Simulation summary

According to r²SCAN+rVV10, C₆H₈N₂O₆ in P-1 has a heat of formation of -0.7 eV/atom. According to r2SCAN meta-GGA, VGa in P4/mmm has a net magnetic moment μ of 0.0 μB/atom. At the r²SCAN+rVV10 level, K₄H₃Cl in Cmmm shows an EFG tensor eigenvalue Vzz for Cl of -0.56 ×10²¹ V/m², a Cl-site field-gradient asymmetry parameter of 0.93, an abs(CQ) for Cl of 1.11 MHz and a highest nuclear quadrupole resonance frequency of chlorine of 0.627 MHz. At the r²SCAN with spin–orbit coupling level, TlYZnSe3 in Cmcm shows a r2SCAN band gap with spin-orbit coupling of 2.20 eV. According to r²SCAN+rVV10, Ba2PdSi in R3m has a shear modulus G of 6.0 GPa, a Young's modulus (Y) of 16.3 GPa, a Poisson ratio (ν) of 0.35, a density of 4.56 g cm⁻³, a bulk modulus −V(∂P/∂V) of 16.7 GPa and a Ranganathan–Ostoja-Starzewski anisotropy index of 11. At the r²SCAN+U+rVV10 level, RbNiInBr₆ (rubidium nickel indium bromide) in P312 shows an ab-plane hole mass of 2.5 m₀. At the r2SCAN meta-GGA level, intermetallic Sr₃Ag₈In₃ in Immm shows an interband ε2 at 0.5 eV of 92, an interband ε2 at 0.75 eV of 63, an interband ε2 at 1 eV of 45, an interband ε2 at 1.25 eV of 36, an interband ε2 at 1.5 eV of 21 and an interband ε2 at 2 eV of 12. At the r²SCAN+rVV10 shifted to the HSE06 gap level, AgC₅O₃NH₄S in C2 shows a static index of refraction (electronic only) of 1.82, an electronic contribution to the dielectric constant of 3.32, a real refractive index (589 nm) of 1.86, a long-wavelength Δn of 0.228, a Δn(589 nm) of 0.258 and an Abbe number Vd of 28. According to r2SCAN meta-GGA, YRhAl₄Ge₂ (yttrium rhodium aluminum germanide) in R-3m has a shear modulus G of 54.7 GPa, a Young's modulus (Y) of 138 GPa, a Poisson ratio (ν) of 0.26, a density of 4.83 g cm⁻³, a bulk modulus −V(∂P/∂V) of 96.6 GPa and a Ranganathan–Ostoja-Starzewski anisotropy index of 0.28. At the r2SCAN meta-GGA level, intermetallic LaMgCu in P-62m shows a ratio of absorption cross-section to particle volume for a small sphere suspended in water at wavelengths of 400 to 700 nm of 24 μm²/μm³ and a ratio of absorption cross-section to particle volume for a small sphere suspended in water at wavelengths of 700 to 1350 nm of 4.7 μm²/μm³. According to r²SCAN+rVV10, ordered Cs₀.₅Rb₀.₅YSe₂ in P-6m2 has an effective mass of conduction electrons within the a–b plane of 0.49 m₀ and an electron mass parallel to the c-axis of 0.64 m₀. At the r²SCAN+U level, brandtite Ca₂Mn(AsO₄)₂·2H₂O shows a band-gap shift per unit pressure of 4.9 meV/GPa, a computed bandgap volume deformation potential αV of -0.37 eV, a computed volume deformation potential of the minimum direct band gap of -0.41 eV, a fractional change in magnetic moment per fractional change in volume of 0.01 and a bulk modulus −V(∂P/∂V) of 76.1 GPa. At the r2SCAN meta-GGA level, Hf2Cu2Sn in Cmmm shows an average net Bader charge per Hf atom of 1.37 e, an average net Bader charge per Cu atom of -0.95 e and an average net Bader charge per Sn atom of -0.84 e. At the r²SCAN+U level, LiCo2O4 in C2/c shows a fractional change in magnetic moment per fractional change in volume of 0.94 and a bulk modulus −V(∂P/∂V) of 162 GPa. According to r²SCAN+rVV10, ordered Y₂SbTe₀.₅Se₀.₅ in P2/m has a heat of formation of -1.6 eV/atom. At the r²SCAN+rVV10 level, Ca₄InN (calcium indium nitride) in Cmcm shows an abs(CQ) for N of 0.818 MHz and a highest nuclear quadrupole resonance frequency of nitrogen of 0.716 MHz. According to r2SCAN meta-GGA, CoNi₃P₂ (cobalt nickel phosphide) in Ibam has a shear modulus G of 53.2 GPa, a Young's modulus (Y) of 147 GPa, a Poisson ratio (ν) of 0.38, a density of 7.43 g cm⁻³, a bulk modulus −V(∂P/∂V) of 201 GPa and a Ranganathan–Ostoja-Starzewski anisotropy index of 1.2. At the r2SCAN meta-GGA level, intermetallic Ag₈In₃ in C2/m shows a B0 of 90 GPa. According to r2SCAN meta-GGA, intermetallic SrCaAu in I4mm has a lightness (L*) of 89, a color coordinate a* of -8, a b* coordinate in CIELAB colour space of 24 and a CIELAB chroma C* of 26. According to r2SCAN meta-GGA, intermetallic Sc₄IrPd₂Ag in R-3m has a hyperbolic bandwidth of 0.00 eV and an average imaginary part of the interband relative permittivity (800–2500 nm) of 33. At the r²SCAN+rVV10 level, the 121Sb nuclear gamma resonance (NGR) spectrum of Y₆Sb₃AsS₂ in C2/m shows an average isomer shift relative to InSb of 1.60 mm/s. According to r2SCAN meta-GGA, intermetallic Zr₂IrZn₁₆ in R3m has a Re εr at 633 nm wavelength of 0.42 and an optical dielectric constant (imaginary part, 633 nm) of 21. At the r2SCAN meta-GGA level, La₃CO₂ in Fddd shows a reflectance at 450 nm of 16 %, a reflectance at 550 nm of 21 %, a reflectance at 633 nm of 23 % and a reflectance at 650 nm of 23 %. According to r2SCAN meta-GGA, Ta₅Ge₃C in P6₃/mcm has a density of states at the Fermi energy including spin-orbit interaction of 0.33 per eV per atom. At the r²SCAN+rVV10 level, TiP₂S₈Cl₂ in P2₁/c shows a heat of formation of -0.7 eV/atom. According to r2SCAN meta-GGA, intermetallic La₃Pd₄Zn₄ in Immm has an unscreened Drude ħω_p of 3.69 eV, a lowest bare plasma energy over all polarisations of 2.94 eV, a lowest plasmon energy of 11.90 eV, a Q_LSP (−ε′/ε″) at 633 nm of 0.49, an αs (opaque sample) of 38 % and a fraction of daylight transmitted by a 10-nm-thick film of 33 %. At the HSE06 hybrid DFT level, Mg₆RuO₈ (magnesium ruthenium oxide) in Fm-3m shows a computed lowest direct bandgap of 2.08 eV. At the r2SCAN meta-GGA level, Zr₄Al₂S (zirconium aluminum sulfide) in C2/m shows a number of electrons in occupied 4d states per Zr atom of 3.1, a barycentre of the filled part of the Zr 4d band referenced to the Fermi energy of -1.74 eV, a number of electrons in occupied 3p states per Al atom of 2.4, a barycentre of the filled part of the Al 3p band referenced to the Fermi energy of -2.06 eV, a number of electrons in occupied 3p states per S atom of 4.3 and a barycentre of the filled part of the S 3p band referenced to the Fermi energy of -5.88 eV. At the r²SCAN with spin–orbit coupling level, Ba11Cd6Sb12 in C2/m shows a spin splitting ΔEVB of 0.00 meV, a spin-splitting parameter α of the valence band of 0.00 eV Å, a magnitude of the conduction-band spin splitting of 0.00 meV and a conduction band spin splitting parameter αc of 0.00 eV Å. According to HSE06 hybrid DFT, SrAu₂Se₂ (strontium gold selenide) in I4₁/amd has a computed bandgap energy of 2.3 eV. According to r2SCAN meta-GGA, GdCuW₂O₈ (gadolinium copper tungsten oxide) in P-1 has an elastic tensor component C45 of 2.0 GPa, an elastic tensor component C46 of 1.2 GPa and an elastic tensor component C56 of -9.3 GPa. At the r²SCAN+U level, NiMnF₆ (nickel manganese fluoride) in R-3 shows an EFG tensor eigenvalue Vzz for Ni of -0.31 ×10²¹ V/m², a Ni-site field-gradient asymmetry parameter of 0.00, an abs(CQ) for Ni of 1.23 MHz, a highest nuclear quadrupole resonance frequency of nickel of 0.613 MHz, an EFG tensor eigenvalue Vzz for Mn of -0.36 ×10²¹ V/m² and a Mn-site field-gradient asymmetry parameter of 0.00.